Rh2Ir3Pt3 (C222) was studied in PBEsol, where its N(E) within ~0.2 eV of EF equals 1.242 states/eV per atom.

La3Cu2Sn4 (C2/m) (on the lattice of La3Au2Sn4) was studied in HSE06, where its N(E) within ~0.2 eV of EF equals 0.319 states/eV per atom.

Within LDA, Ag4PbBi (F-43m) is found to have a N(E) within ~0.2 eV of EF of 0.382 states/eV per atom.

Sc3CoIn2 (P4/mmm) (at 10 GPa) was studied in TASK, where its N(E) within ~0.2 eV of EF equals 0.362 states/eV per atom.

Within r²SCAN, SrCaPd2Al6 (Amm2) is found to have a N(E) within ~0.2 eV of EF of 0.385 states/eV per atom.

Within PBEsol, Cr7Sn (Pm-3) is found to have a N(E) within ~0.2 eV of EF of 0.926 states/eV per atom.

B2 PdAl (Pm-3m) was studied in MS1, where its N(E) within ~0.2 eV of EF equals 0.309 states/eV per atom and its ⟨vF⟩ equals 10.01 10⁵ m/s.

Within PBEsol, Na4NiO4 (C2/m) is found to have a N(E) within ~0.2 eV of EF of 0.828 states/eV per atom, a spin polarization around the Fermi energy of -99.13 % and a maximum atom-resolved spin moment of 0.811 Bohr magnetons.

CaMnIrGe2 (I-4m2) was studied in LDA, where its N(E) within ~0.2 eV of EF equals 0.452 states/eV per atom, its spin polarization around the Fermi energy equals -27.53 %, its modulus of rigidity (Hill average) equals 59.87 GPa, its isotropic Young's modulus in the Voigt–Reuss–Hill (VRH) scheme equals 154.9 GPa, its elastic stiffness coefficient c11 equals 197.5 GPa and its elastic stiffness coefficient c12 equals 82.05 GPa.

PbGeP2 (I-42d) was studied in LDA, where its N(E) within ~0.2 eV of EF equals 0.056 states/eV per atom.

AuBiOSe (P4/nmm) was studied in PBEsol+D3(BJ), where its N(E) within ~0.2 eV of EF equals 0.099 states/eV per atom.

Within rSCAN, AgNiIn2 (P3m1) is found to have a N(E) within ~0.2 eV of EF of 0.489 states/eV per atom.

Within PBEsol, FeCoNi2B4 (Pm) (+1.5% uniaxial strain along [100]) is found to have a N(E) within ~0.2 eV of EF of 0.443 states/eV per atom, an E_strained − E_unstrained of 1.959 meV per atom and a σ_uniaxial (tensile > 0) of 5.297 GPa.

Within LDA, TaW5Mo4 (P4/mmm) (+1.5% biaxial strain in the (001) plane) (remark: doubtful) is found to have a N(E) within ~0.2 eV of EF of 0.571 states/eV per atom.

Ba2In5Al3 (P-4m2) (-1.5% biaxial strain in the (001) plane) was studied in PBEsol (remark: doubtful), where its N(E) within ~0.2 eV of EF equals 0.259 states/eV per atom.

HfMoZr2Si4 (Pmmm) (on the lattice of HfMoW2Si4) was studied in HSE06, where its N(E) within ~0.2 eV of EF equals 0.372 states/eV per atom.

Within AM05, Sc3RhRu2Ge3 (Amm2) is found to have a N(E) within ~0.2 eV of EF of 0.446 states/eV per atom.

Within HSE12, NiAs-type niobium monosulfide (P63/mmc) (-3% uniaxial strain along [1-100]) is found to have a N(E) within ~0.2 eV of EF of 0.491 states/eV per atom, a ⟨vF⟩ of 7.313 10⁵ m/s, an E_strained − E_unstrained of 8.581 meV per atom and a σ_uniaxial (tensile > 0) of -6.153 GPa.

MgNbNi2 (Fm-3m) was studied in AM05, where its N(E) within ~0.2 eV of EF equals 0.982 states/eV per atom and its ⟨vF⟩ equals 2.757 10⁵ m/s.

Within r2SCAN+D3(BJ)-ATM, Nb8Ag (I4/mmm) is found to have a N(E) within ~0.2 eV of EF of 0.935 states/eV per atom.

Within PBEsol+U, LaOs2 (Fd-3m) (on the lattice of UOs2) is found to have a N(E) within ~0.2 eV of EF of 1.184 states/eV per atom.

Ag3Cu3Sn2 (R3m) (at 6 GPa) was studied in LDA, where its N(E) within ~0.2 eV of EF equals 0.214 states/eV per atom.

Within AM05, Au3BiSe4 (I-42m) is found to have a N(E) within ~0.2 eV of EF of 0.628 states/eV per atom.

Within PBEsol, Cu3Sn (P63/mmc) (+4.5% shear strain between [0001] and [11-20]) is found to have a N(E) within ~0.2 eV of EF of 0.282 states/eV per atom, an E_strained − E_unstrained of 5.772 meV per atom and a τ of 2.858 GPa.